DFT results

- Ru(C₆H₆) on Ru(101̄1): rev-vdW-DF2 (remark: this method missed its lab check) E_f [reference phases: Ru(s), CH₄(g), H₂(g)] 4.91 eV